Q: What does PET-OMAD, anharmonic (SCPH), static frequency at 300 K (on a structure that the potential relaxed and DFT didn't) give for lead dibromide [Fm-3m] (temperature: 300)?
A: The static frequency of the lowest-lying zone-centre optic mode at 300 K by SCPH with a machine-learning interatomic potential is 49 cm^-1.

Task: estimate the DD-r2SCANH with spin-orbit coupling result for SrMg2P2 [P-3m1].
Answer: offset of the lowest direct gap above the band gap computed with DD-r²SCANH 0.88 eV

Task: estimate the DFT-r2SCAN result for TiZn2 [Fd-3m].
Answer: ρ_calc 6.67 g/cm3, E_hull (compound itself excluded from the hull) -53 meV atom⁻¹, cohesion energy 2.82 eV atom⁻¹ and density of states at the Fermi energy 0.40 per eV per atom

Q: What does r2SCAN+U+rVV10 give for CsMnBr4 [P4/mbm]?
A: The ρ_calc is 3.89 g/cm3 and the E_hull (compound itself excluded from the hull) is 151 meV atom⁻¹.

Task: estimate the DFT-HSE06 result for KInBr2 [R-3m].
Answer: calculated min. direct gap 3.46 eV

Q: What does the Bethe-Salpeter equation (on r2SCAN's bands) give for strontium dibromide [P-3m1]?
A: The BSE binding energy of the lowest singlet exciton is 0.730 eV, the energy of the first bright exciton relative to the lowest singlet exciton is 0.000 meV, the total oscillator strength f_tot of the first bright exciton is 1.17 per nm³ and the ΔE_ST is 95.4 meV.

Q: What does r2SCAN, from the optical spectrum give for Pt9Si [Cmmm]?
A: The free-carrier plasma frequency ω_p is 5.88 eV.

Task: estimate the a learned potential, on a structure that the potential relaxed and DFT didn't result for Pb3Bi2O3 [C2/m].
Answer: MLIP-relaxed volume (no DFT relaxation) 24.59 Å³ per atom, ΔE_f with both energy and relaxation from an ML potential instead of DFT -0.782 eV atom⁻¹ and MLIP energy above competing phases (MLIP-relaxed structure, no DFT relaxation) 66 meV atom⁻¹